Computed values

Q: What does ωB97M(2)//PBE0-D3(BJ) give for the gas-phase reaction [InMe2(SMe)]2 → 2 InMe2(SMe) (remark: not checked against measurements)?
A: The ΔH_diss at 298 K is 161.7 kJ/mol.